Computed values

[r²SCAN] RbBe₂(BO₃)F₂ (R3̄c), neutral F vacancy (V_F), at the F-rich extreme: formation energy = 7.01 eV
[r²SCAN] Mn₂Ga₂Si (P3̄m1), neutral Mn vacancy (V_Mn), at the Mn-rich extreme: formation energy = 0.72 eV